DFT results

Cd3Zn2SeTe4 (I-4m2) / DFT-PBEsol / calculated direct gap Eg,dir: 0.685 eV
Rb₆Au₄BrCl (No. 139), at the lattice parameters of Cs₆Au₄BrCl / GW (G0W0 from r2SCAN) / calculated direct gap Eg,dir: 2.754 eV
LiMgBN₂ (No. 119) / HSEsol / calculated direct gap Eg,dir: 4.561 eV
CuAu-ordered GaAlN2 (P-4m2), at 6 GPa / TASK / calculated direct gap Eg,dir: 4.333 eV
Sn₂PbGeSe₂Te₂ (No. 6) / hybrid DFT (HSE06) / calculated direct gap Eg,dir: 0.719 eV
Cd₄ZnSTe₄ (No. 160) / DFT (r2SCAN) / calculated direct gap Eg,dir: 0.736 eV
3R-MoSe₂ / HSE06+D3(BJ) / calculated direct gap Eg,dir: 1.923 eV [experimental value: MoSe2 (P63/mmc): smallest direct gap = 1.42 eV (bulk)]
Ba₃HfTi₂O₉ (No. 164) / mBJ / calculated direct gap Eg,dir: 3.342 eV
Pb₄CdSTe₄ (No. 166), under biaxial strain of +1.6% in the (0001) plane / GW (G0W0 from r2SCAN) / calculated direct gap Eg,dir: 0.967 eV
ScInAl₂N₄ (No. 10), (001) plane strained biaxially by +2%, remaining dimensions unchanged / hybrid DFT (HSE06) / calculated direct gap Eg,dir: 3.121 eV
InGa₃AlSb₅ (No. 160), under biaxial strain of +2% in the (0001) plane / r2SCAN+SOC (remark: doubtful: the gap is so narrow that the bands may be crossed or inverted) / calculated direct gap Eg,dir: 0.026 eV
Cs₃KH₄O₄ (No. 1) / hybrid DFT (HSE06) / calculated direct gap Eg,dir: 5.288 eV
Li₂O (No. 62), (001) plane strained biaxially by +2.4%, remaining dimensions unchanged / vdW-DF3-opt1 / calculated direct gap Eg,dir: 5.420 eV
TeS₂ (No. 5) / M08-HX / calculated direct gap Eg,dir: 4.789 eV
SnSi₇C₈ (No. 160) / LC-ωPBE+SOC / calculated direct gap Eg,dir: 8.205 eV
K₂Na₂OSe (No. 99) / DD-r2SCANH / calculated direct gap Eg,dir: 4.171 eV